Computed values

r²SCAN gives hexagonal BaRh3B2 (space group P6/mmm, No. 191) a theoretical electronic band gap of 0.00 eV. r2SCAN+rVV10 gives orthorhombic CsGd2Ag3Te5 (space group Cmcm, No. 63) a nearest-neighbour bond length d(Ag–Te) of 2.76 angstrom, a nearest-neighbour bond length d(Gd–Te) of 3.08 angstrom and a nearest-neighbour bond length d(Cs–Te) of 3.79 angstrom. r²SCAN gives Mg8Pt2Ag (space group Imm2) a reflectance at 450 nm of 72 %, a reflectance at 550 nm of 75 %, a reflectance at 633 nm of 71 % and a reflectance at 650 nm of 71 %. HSE06 gives Cs2PbBr2Cl4 (space group I4/mmm) a theoretical electronic band gap of 1.76 eV. r2SCAN+U shifted to the HSE06 gap predicts that orthorhombic potassium ferrite (KFeO2) (space group Pbca, No. 61) has a refractive index at 589 nm for light polarized along a of 1.88, a b-axis refractive index at 589 nm of 1.88 and a c-axis refractive index at 589 nm of 1.89. r²SCAN gives orthorhombic Y6Mg5Al (space group Cmmm, No. 65) an elastic stiffness constant C11 of 101 GPa, an elastic stiffness constant C12 of 2.5 GPa, an elastic stiffness constant C13 of 38.7 GPa, an elastic stiffness constant C22 of 99.9 GPa, an elastic stiffness constant C23 of 38.1 GPa and an elastic stiffness constant C33 of 65.8 GPa. r²SCAN gives orthorhombic Ca3FeN3 (space group Cmcm, No. 63) a first-order pressure coefficient of the electronic gap of -10.0 meV/GPa, a theoretical change in band gap per unit volumetric strain of 0.94 eV, a theoretical direct-gap volume deformation potential a_V of 0.71 eV, a d(log moment)/d(log volume) of 0.25 and a bulk modulus B of 93.8 GPa. r²SCAN gives orthorhombic molybdenum(VI) oxide (MoO3) (space group Cmcm, No. 63) a bulk modulus of 103 GPa.